TMS-functionalized α-cristobalite SiO₂(101) with 2.4 O-TMS and 2.4 OH per nm², surface O atom (bonded to H and Si; 3.3 Å below the surface's top heavy atom; one of 4 alike) / HSE06 ΔSCF on r2SCAN+rVV10 geometries (remark: its lab check passed, but had no case like this; one of several forms of this termination) / EB(O 1s) (E_vac = 0, calibrated to one experimental line): 537.73 eV / O 1s CLS relative to the substrate component: 0.50 eV